Calculations on Zr₄InC₂Se [P6̄m2, #187] with vdW-DF3-opt1 yield a density of states N(E) averaged over approximately EF ± 0.2 eV of 0.222 states/eV per atom.
With AM05, we obtain for RuPtO₄ [Cmmm, #65] (+2.4% biaxial strain in the (001) plane, other dimensions held) a density of states N(E) averaged over approximately EF ± 0.2 eV of 0.682 states/eV per atom, a strain energy per atom of 18.38 meV atom⁻¹ and a mean in-plane stress σ∥ (positive = tensile) of 11.53 GPa.
With HSE06, we obtain for ScPt2 [I4/mmm] a density of states N(E) averaged over approximately EF ± 0.2 eV of 0.491 states/eV per atom and a mean Fermi velocity ⟨vF⟩ of 4.622 10⁵ m/s.
With r2SCAN, we obtain for Zr₆GaGe [P6̄m2, #187] (remark: doubtful) a density of states N(E) averaged over approximately EF ± 0.2 eV of 0.552 states/eV per atom.
Calculations on RuSi [Pnma] (on the lattice of NiSi) with AM05 yield a density of states N(E) averaged over approximately EF ± 0.2 eV of 0.652 states/eV per atom.
With r2SCAN, we obtain for Ti₂CO [R3m, #160] a density of states N(E) averaged over approximately EF ± 0.2 eV of 0.187 states/eV per atom, a mean Fermi velocity ⟨vF⟩ of 2.808 10⁵ m/s, a direction-averaged ωp of 1.935 eV, a Drude plasma frequency for light polarized in the basal plane of 2.104 eV, an intraband plasma frequency ωp (E ∥ c) of 1.544 eV and a bulk resistivity × MFP, directional mean of 37.66 10⁻¹⁶ Ω m².
Calculations on PdAu₃ [Pmm2, #25] with HSE06 (remark: doubtful) yield a density of states N(E) averaged over approximately EF ± 0.2 eV of 0.295 states/eV per atom and a mean Fermi velocity ⟨vF⟩ of 9.150 10⁵ m/s.
With r2SCAN, we obtain for SrMgAg₅ [I4̄m2, #119] (+1.5% uniaxial strain along [001], other dimensions held) a density of states N(E) averaged over approximately EF ± 0.2 eV of 0.370 states/eV per atom, a strain energy per atom of 1.548 meV atom⁻¹ and a uniaxial stress (+ tensile, − compressive) of 1.572 GPa.
Calculations on LaIr [P6₃/mmc, #194] with PBEsol yield a density of states N(E) averaged over approximately EF ± 0.2 eV of 0.351 states/eV per atom, a mean Fermi velocity ⟨vF⟩ of 4.987 10⁵ m/s, a direction-averaged ωp of 3.418 eV, a Drude plasma frequency for light polarized in the basal plane of 3.313 eV, an intraband plasma frequency ωp (E ∥ c) of 3.618 eV and a bulk resistivity × MFP, directional mean of 25.34 10⁻¹⁶ Ω m².
Calculations on ThSi2-type YSi2 [I41/amd] (+3% uniaxial strain along [100], other dimensions held) with PBEsol yield a density of states N(E) averaged over approximately EF ± 0.2 eV of 0.427 states/eV per atom, a strain energy per atom of 5.692 meV atom⁻¹ and a uniaxial stress (+ tensile, − compressive) of 3.361 GPa.
Experimentally, MnSi (P213) has an ordered moment of 0.4 μB (B20, for Mn, approximate, low-temperature helical phase). Calculations on B20 MnSi with LDA yield a density of states N(E) averaged over approximately EF ± 0.2 eV of 0.832 states/eV per atom, a near-EF spin polarization of -19.20 % and a highest spin moment of any atom of 1.225 Bohr magnetons.
Calculations on MgTiPdIn [F4̄3m, #216] with r2SCAN yield a density of states N(E) averaged over approximately EF ± 0.2 eV of 0.511 states/eV per atom, a mean Fermi velocity ⟨vF⟩ of 4.032 10⁵ m/s, a direction-averaged ωp of 4.046 eV and a bulk resistivity × MFP, directional mean of 14.18 10⁻¹⁶ Ω m².
With AM05, we obtain for TiIrNiGe [I4̄m2, #119] a density of states N(E) averaged over approximately EF ± 0.2 eV of 0.904 states/eV per atom and a mean Fermi velocity ⟨vF⟩ of 2.137 10⁵ m/s.
With OFR2, we obtain for Sc₄AsSb₂Bi [P2/m, #10] (-3.6% biaxial strain in the (001) plane, other dimensions held) a density of states N(E) averaged over approximately EF ± 0.2 eV of 0.168 states/eV per atom.
With LDA (VWN), we obtain for Rh₃In₄ [Cmmm, #65] a density of states N(E) averaged over approximately EF ± 0.2 eV of 0.491 states/eV per atom.
With r2SCAN, we obtain for ThCr2Si2-type LaNi₂As₂ (-0.75% biaxial strain in the (001) plane) a density of states N(E) averaged over approximately EF ± 0.2 eV of 0.528 states/eV per atom, a strain energy per atom of 0.238 meV atom⁻¹ and a mean in-plane stress σ∥ (positive = tensile) of -0.589 GPa.
With PBEsol, we obtain for HfZrSi [Ima2] a density of states N(E) averaged over approximately EF ± 0.2 eV of 0.452 states/eV per atom, a VRH shear modulus G of 98.09 GPa, a Young's modulus (Voigt–Reuss–Hill average) of 239.1 GPa, a polycrystalline Poisson's ratio ν (Hill average) of 0.219, a polycrystalline P-wave velocity of 5.534 km s⁻¹ and a S-wave velocity of the polycrystalline material of 3.320 km s⁻¹.
With SCAN, we obtain for YAu2In [Fm-3m] (on the lattice of ZrAu2In) a density of states N(E) averaged over approximately EF ± 0.2 eV of 0.366 states/eV per atom.
With r2SCAN, we obtain for δ-Al₃Ni₂ (+1.5% shear strain between [0001] and [11-20]) a density of states N(E) averaged over approximately EF ± 0.2 eV of 0.234 states/eV per atom, a strain energy per atom of 0.919 meV atom⁻¹ and a shear stress component of 1.484 GPa.
Calculations on MnOsAl [P4/nmm] (+2% uniaxial strain along [100], other dimensions held) with HLE17 yield a density of states N(E) averaged over approximately EF ± 0.2 eV of 1.008 states/eV per atom.
Calculations on NbSnS₂Se₂ [P3̄m1, #164] (+2.4% biaxial strain in the (0001) plane, other dimensions held) with LDA yield a density of states N(E) averaged over approximately EF ± 0.2 eV of 0.381 states/eV per atom, a strain energy per atom of 12.62 meV atom⁻¹ and a mean in-plane stress σ∥ (positive = tensile) of 3.930 GPa.
With HSE06, we obtain for KGeO3 [P4mm] (on the lattice of KSnO3) (remark: doubtful: the average over energy may be far from the value at the Fermi level itself, and can even change the other way) a density of states N(E) averaged over approximately EF ± 0.2 eV of 0.941 states/eV per atom.
With BEEF-vdW, we obtain for MgCuZn₂ [Cmmm, #65] (on the lattice of MgAgZn2) a density of states N(E) averaged over approximately EF ± 0.2 eV of 0.322 states/eV per atom and a mean Fermi velocity ⟨vF⟩ of 10.13 10⁵ m/s.
With PBEsol, we obtain for BaInGe [C2/m, #12] a density of states N(E) averaged over approximately EF ± 0.2 eV of 0.210 states/eV per atom, a direction-averaged ωp of 2.147 eV and a bulk resistivity × MFP, directional mean of 66.12 10⁻¹⁶ Ω m².